Task: estimate the r2SCAN result for BaAg₂SiTe₄ [I-42m].
Answer: net magnetization 0.00 Bohr magnetons per atom

Q: What does HSE06 give for Ga₄SiS₄ [I-4]?
A: The net magnetization is 0.00 Bohr magnetons per atom.

Task: estimate the PBEsol result for intermetallic SrRhGa₂Al₄ [P4/mmm].
Answer: net magnetization 0.00 Bohr magnetons per atom

Q: What does r2SCAN give for LiRu4RhPd2 [P-3m1]?
A: The net magnetization is 0.00 Bohr magnetons per atom.

Q: What does r²SCAN+rVV10 give for In₄PH₄I₅ [P2]?
A: The net magnetization is 0.00 Bohr magnetons per atom.

Task: estimate the r2SCAN result for the titanium indium oxide Ti₃InO [Cmcm].
Answer: net magnetization 0.00 Bohr magnetons per atom

Task: estimate the HSE06 result for ZnInAl₂As₃Se [R3m].
Answer: net magnetization 0.00 Bohr magnetons per atom

Task: estimate the r²SCAN+rVV10 result for SrLa₃Sb₄Te₄ [P4mm].
Answer: net magnetization 0.00 Bohr magnetons per atom

Task: estimate the r2SCAN result for the molybdenum oxide MoO₂ [I4₁/a].
Answer: net magnetization 0.00 Bohr magnetons per atom

Task: estimate the r²SCAN+U+rVV10 result for Cu(BF₄)F [C2/c].
Answer: net magnetization 0.00 Bohr magnetons per atom

Q: What does r²SCAN+rVV10 give for Ta₃As₂Se [P-62m]?
A: The net magnetization is 0.00 Bohr magnetons per atom.

Task: estimate the r2SCAN result for intermetallic NbNi [Fd-3m].
Answer: net magnetization 0.00 Bohr magnetons per atom